CsCl-type CoSi in Pm-3m by TPSS (remark: doubtful: it includes the strain energy of another functional's geometry) -> energy per atom referenced to the P213 structure 175.9 meV/atom
FeSi in Pm-3m by vdW-DF -> energy per atom referenced to the P213 structure 57.73 meV/atom
RuSi in Pnma, #62 by PET-OMAD-S (machine-learned potential) -> energy per atom referenced to the P213 structure 58.38 meV/atom
NiSi in P6$_{3}$/mmc, #194, started as wurtzite by DFT (PBEsol) (remark: doubtful: it includes the strain energy of another functional's geometry) -> energy per atom referenced to the P213 structure 462.6 meV/atom
low quartz (SiO$_{2}$) by non-SCC DFTB (tight binding) -> energy per atom referenced to the P213 structure -8.39 meV/atom
RuGe in P63/mmc, started as wurtzite by DFT (PBEsol) -> energy per atom referenced to the P213 structure 607.3 meV/atom
PtMg in Pm$\bar{3}$m, #221 by EAM (force field) -> energy per atom referenced to the P213 structure -103.6 meV/atom